tetragonal BiLi3Se4 [I-42m] by DFT-r2SCAN -> hole mass (harmonic mean over directions) 0.507 m_e
trigonal InSiTe3 [P-31m] by HSE06+D3 -> theoretical band gap 1.04 eV
trigonal Al2VTi3N2 [P-3m1] by DFT-r2SCAN -> theoretical band gap 0.00 eV
tetragonal CoMn2Si [I4/mmm] by DFT-r2SCAN (remark: doubtful) -> lowest optical phonon at the zone centre (negative if imaginary) 172.5 cm⁻¹